Simulation summary

compound; symmetry; method; real part of the dielectric constant at a wavelength of 633 nm; imaginary part of the relative permittivity at 633 nm
RhPdCuIn; F-43m; r²SCAN; -3.4; 19
Pd7Cu4Sn; P-3m1; r²SCAN; -9.5; 15
ScAgAl; P-6m2; r²SCAN; -6.2; 13
Sc6C2NS3; C2/m; r²SCAN; 12; 3.3
ZrNiCuGa; F-43m; r²SCAN; 2.5; 16
Hf2CuAl; Amm2; r²SCAN; -1.1; 12
Mg2InBi; P4/mmm; r2SCAN+rVV10; -11; 22
Sc6NiPd5; Immm; r²SCAN; -3.6; 6.7